Calculated properties

Re(0001)/Zr-ended Zr<sub>2</sub>SnC(0001) (211 MAX type) interface by r²SCAN+rVV10 → work of separation 4.65 J/m², work of adhesion (at most twice the metal's surface energy) 4.65 J/m², contact angle 63 degrees, spacing 2.48 Å
I4/mmm Hf3Te2(001) on Pbca HfO2(010) by r²SCAN+rVV10 (remark: this method failed a lab check: work of separation) → work of separation 0.50 J/m²
C2/c Y2SiO5(11-1) on Pnma SnSe(100) by r²SCAN+rVV10 → work of separation 0.69 J/m², shortest distance across 2.20 Å, interface dipole -1.07 eV
tetragonal Ni<sub>3</sub>P(110) deposited on orthorhombic IrSi(101) by r²SCAN+rVV10 → work of separation 3.06 J/m², shortest distance across 2.19 Å, contact potential -0.35 eV